DFT results

crystal; symmetry; system; method; remark; defect formation energy [eV]
rhombohedral MgZr3Rh4; #166; neutral Mg vacancy defect, 32-atom cell, from the pure elements; hybrid DFT (HSE06); doubtful: it includes the strain energy of another functional's geometry; 2.04